Calculated properties

Compound & Space group & Case & Theory & Remark & Result \\
\hline
AlN & Fm$\bar{3}$m, cubic & substitutional Zn on the Al site ($\mathrm{Zn_{Al}}$), on 1 of 16 sublattice sites & DFT-HSE06 & doubtful & net spin magnetisation per cell 1 μB \\
tavorite-type VPO$_{4}$F & - & substitutional Fe on the vanadium site ($\mathrm{Fe_{V}}$), on 1 of 4 sublattice sites & DFT-r2SCAN & doubtful: it includes the strain energy of another functional's geometry & ΔE$_{sub}$ 3.68 eV \\
YPtP & P-6m2 & - & r²SCAN+rVV10 & - & density of electronic states g(E) within roughly 0.4 eV on either side of the Fermi level 0.352 states/eV per atom \\
Ti$_{2}$GaC & R$\bar{3}$m, rhombohedral & - & r²SCAN+SOC & - & density of electronic states g(E) within roughly 0.4 eV on either side of the Fermi level 0.361 states/eV per atom \\
OsO$_{2}$Cl$_{2}$ & Fmmm, orthorhombic & - & rev-vdW-DF2 & doubtful: it relaxed to a cell whose proportions differ from the given one's by over 8% & density of electronic states g(E) within roughly 0.4 eV on either side of the Fermi level 0.661 states/eV per atom \\
CaRuFeSi$_{2}$ & I$\bar{4}$m2, tetragonal & neutral Si vacancy ($\mathrm{V_{Si}}$), pure-element reservoirs, 25-atom supercell & r²SCAN+rVV10 & doubtful: it includes the strain energy of another functional's geometry & E$_{form}$ 2.26 eV \\
RbTaP2O8 & C2/m & S substituting for O (site 2 of 3), 1 in 24 & DFT-HSE06 & - & calculated largest energy gap near the Fermi level 3.782 eV; calculated electronic gap between occupied and empty levels 3.782 eV \\
Heusler ScCu$_{2}$Ga & Fm$\bar{3}$m, cubic & (110) surface, film thickness 10.8 Å & TASK & - & density of electronic states g(E) within roughly 0.2 eV on either side of the Fermi level 0.426 states/eV per atom \\
Hf2Zr7 & P-62m & - & DFT-PBEsol & - & enthalpy of formation 0.02 eV/atom \\
La$_{3}$Mn$_{2}$Sb$_{3}$O$_{14}$ & R$\bar{3}$m, rhombohedral & substitutional Bi on the Mn site ($\mathrm{Bi_{Mn}}$) (8-fold site), on 1 of 4 sublattice sites & DFT-PBEsol & - & ΔE$_{sub}$ 1.32 eV \\
wolframite-type GaTaO$_{4}$ & - & substitutional Lu on the Ta site ($\mathrm{Lu_{Ta}}$), on 1 of 8 sublattice sites & DFT-HSE06 & - & a-axis lattice constant 4.615 Å; b-axis lattice constant 5.596 Å; lattice constant c 5.021 Å; average distance from the impurity site to the 6 nearest atoms 2.180 Å; ΔV/V (per-atom volumes) 1.974 % \\
In$_{7}$AlP$_{8}$ & Fmm2, orthorhombic & substitutional Te on the P site ($\mathrm{Te_{P}}$) (site 4 of 4), 12.5% Te doping & DFT-r2SCAN & - & a-axis lattice constant 8.371 Å; b-axis lattice constant 17.11 Å; lattice constant c 11.88 Å; average distance from the impurity site to the 4 nearest atoms 2.865 Å; ΔV/V (per-atom volumes) 6.264 % \\
CsUCuS$_{3}$ & Cmcm, orthorhombic & - & DFT-r2SCAN & - & density of electronic states g(E) within roughly 0.4 eV on either side of the Fermi level 0.341 states/eV per atom; spin polarisation in the vicinity of the Fermi level 99.99 %; largest on-site spin moment 1.941 μB \\
Cd$_{3}$SnSe$_{4}$ & I$\bar{4}$2m, tetragonal & - & DFT-HSE06 & - & enthalpy of formation -0.58 eV/atom \\
Y$_{3}$Ni$_{2}$Si$_{2}$ & Immm, orthorhombic & (100) surface, film thickness 4.0 Å & DFT-r2SCAN & - & vacuum work function 3.51 eV \\
Sn$_{3}$Si$_{4}$C$_{3}$ & P1, triclinic & neutral O interstitial defect ($\mathrm{O_{i}}$), 30-site supercell & AM05 & - & density of electronic states g(E) within roughly 0.4 eV on either side of the Fermi level 0.172 states/eV per atom \\
CaV$_{2}$Ga$_{4}$ & I4/mmm, tetragonal & (101) surface, film thickness 4.0 Å & rMS-RPBEl & doubtful: it includes the strain energy of another functional's geometry & specific surface energy 1.57 J/m² \\
Y$_{4}$RuCu$_{3}$ & - & thin (110)-oriented layer, roughly 7 Å in thickness, outermost Cu sites occupied by Mn & DFT-r2SCAN & - & total magnetic moment per atom 0.99 μB/atom \\
TiV$_{2}$NiSi$_{2}$ & R$\bar{3}$m, rhombohedral & - & SevenNet-l3i5 (machine-learned potential) & without LO-TO splitting & highest phonon wavenumber at q = 0 (without LO–TO splitting) 375 cm-1 \\
LaScAl$_{2}$ & P4/mmm, tetragonal & - & PET-OMat-S (machine-learned potential) & - & elastic constant C$_{44}$ 61.33 GPa; ν$_{VRH}$ 0.282 \\
Ag4Al3 & R3m & neutral Ag interstitial, 28-atom cell & r²SCAN+SOC & doubtful & density of electronic states g(E) within roughly 0.4 eV on either side of the Fermi level 0.240 states/eV per atom \\
Ba$_{3}$NiO$_{4}$ & R$\bar{3}$c, rhombohedral & - & DFT-r2SCAN & - & calculated band gap 1.04 eV \\
Cs$_{2}$SeF$_{2}$Cl$_{4}$ & I4/mmm, tetragonal & substitutional O on the Cl site ($\mathrm{O_{Cl}}$), on 1 of 16 sublattice sites & r²SCAN+D3(BJ) & - & net spin magnetisation per cell 1 μB; largest on-site spin moment 0.300 μB \\
InGa$_{3}$P$_{3}$Sb & P3m1, trigonal & (11$\bar{2}$0) surface, film thickness 8.1 Å & r²SCAN+rVV10+SOC & doubtful: it includes the strain energy of another functional's geometry & specific surface energy 0.66 J/m² \\
NbCo2Ni2Ag & Imm2 & - & DFT-PBEsol & - & aggregate shear-wave velocity V$_{S}$ 3.290 km/s; Debye temperature from elastic constants 474.7 K \\
Fe4NiAl5 & P4/mmm & (110) surface, 4.0 Å film & BEEF-vdW & - & total magnetic moment per atom 0.83 μB/atom \\
FeIr$_{2}$Rh & Pmm2, orthorhombic & (110) surface, film thickness 8.7 Å & DFT-HSE06 & not the ground state & density of electronic states g(E) within roughly 0.2 eV on either side of the Fermi level 0.638 states/eV per atom; spin polarisation in the vicinity of the Fermi level -6.78 %; largest on-site spin moment 3.642 μB \\
LiRaFeF$_{6}$ & P312, trigonal & - & DFT-HSE06 & - & total magnetic moment per atom 0.56 μB/atom \\
Zr$_{3}$O & R$\bar{3}$c, rhombohedral & substitutional H on the O site ($\mathrm{H_{O}}$), on 1 of 8 sublattice sites & vdW-DF-cx & - & density of electronic states g(E) within roughly 0.4 eV on either side of the Fermi level 0.664 states/eV per atom \\
ScNi$_{8}$Au$_{3}$ & R3m, rhombohedral & neutral Ni vacancy ($\mathrm{V_{Ni}}$) (site 2 of 4), pure-element reservoirs, 36-atom supercell & DFT-HSE06 & doubtful: it includes the strain energy of another functional's geometry & E$_{form}$ 0.77 eV \\
Al$_{8}$P$_{6}$AsSb & Amm2, orthorhombic & neutral Al vacancy ($\mathrm{V_{Al}}$) (next to 4 P), 32-site supercell & DFT-PBEsol & - & average outward breathing displacement of the defect's nearest neighbours -0.080 Å; maximum atomic displacement in the host lattice 0.122 Å \\
SrBi2ZrO6 & R3 & - & DFT-HSE06 & - & calculated largest energy gap near the Fermi level 4.323 eV; calculated electronic gap between occupied and empty levels 4.323 eV \\